Simulation summary

We ran detailed balance with unit sticking on RPBE//rev-vdW-DF2 on AlH2Cl adsorbed on Al/Cu-terminated θ-CuAl2(101) (remark: the same calculation in rev-vdW-DF2 missed its lab check on binding energies) and found that its log10 of the desorption rate constant in s⁻¹ (200 °C) is 6.5, its log10 of the desorption rate constant in s⁻¹ (300 °C) is 8.2 and its log10 of the desorption rate constant in s⁻¹ (400 °C) is 9.4.

When AlCpI2 adsorbed on Al-terminated Ni2Al3(10-11) is calculated with detailed balance with unit sticking on r2SCAN+rVV10//rev-vdW-DF2 (remark: the same calculation in rev-vdW-DF2 missed its lab check on binding energies; an adsorbate's ring lies on the surface, and has nearly left its metal; some starts fell apart, so it may be short-lived), the log10 of the desorption rate constant in s⁻¹ (200 °C) is -10.5, the log10 of the desorption rate constant in s⁻¹ (300 °C) is -5.3 and the log10 of the desorption rate constant in s⁻¹ (400 °C) is -1.8.

When Al(CH3)3 on Al/Ru-terminated RuAl(110) is calculated with detailed balance with unit sticking on r2SCAN+rVV10//rev-vdW-DF2 (remark: the same calculation in rev-vdW-DF2 missed its lab check on binding energies; the slab's lower magnetic state isn't used), the log10 of the desorption rate constant in s⁻¹ (200 °C) is -4.0, the log10 of the desorption rate constant in s⁻¹ (300 °C) is -0.2 and the log10 of the desorption rate constant in s⁻¹ (400 °C) is 2.5.

We ran detailed balance with unit sticking on rev-vdW-DF2 on SiCl3F on Si/Ti-terminated Ti5Si3(0001) (remark: this method missed its lab check on binding energies; the program warned about an electronic state) and found that its log10 of the desorption rate constant in s⁻¹ (200 °C) is -8.1, its log10 of the desorption rate constant in s⁻¹ (300 °C) is -3.9 and its log10 of the desorption rate constant in s⁻¹ (400 °C) is -0.9.